[HSE06 with spin–orbit coupling] Nb₂O₇Ti in Cm, #8, free carriers (electrons): Seebeck coefficient at 600 K (doping 1e+18 per cm³) = -616 μV/K, Seebeck coefficient at 600 K (doping 1e+19 per cm³) = -418 μV/K, Seebeck coefficient at 600 K (doping 1e+20 per cm³) = -222 μV/K, Seebeck coefficient at 600 K (doping 1e+21 per cm³) = -47 μV/K
[r2SCAN and r2SCAN+rVV10] Ba2SnSe2S2 in P21/m: static permittivity = 15.2
[DFT (r2SCAN)] Ni₄ScSi in Cmmm, #65: plasma energy = 4.6 eV, root mean square Fermi speed = 0.41 ×10⁶ m/s, states of both spins at Fermi level = 0.60 per eV per atom, electron phonon coupling lambda = 0.30, transport electron phonon coupling = 0.29, phonon energy below which half of the transport coupling lies = 20 meV
[r2SCAN with spin–orbit coupling] elpasolite-type AlF₆NaRb₂, free carriers (electrons): Seebeck coefficient at 600 K (doping 1e+18 per cm³) = -493 μV/K, Seebeck coefficient at 600 K (doping 1e+19 per cm³) = -297 μV/K, Seebeck coefficient at 600 K (doping 1e+20 per cm³) = -123 μV/K